Computed values

Mg on the Ti site at the (113) twin boundary in C54 TiSi₂, minimum-energy site, area per solute 0.72 nm², a < b < c convention
functional: DFT (r2SCAN)
shortest Mg-Si distance from the solute: 2.60 Å
shortest Mg-Ti distance from the solute: 3.15 Å
Bader charge of the Mg solute: 1.59 e
Voronoi volume of the Mg solute: 17.3 Å³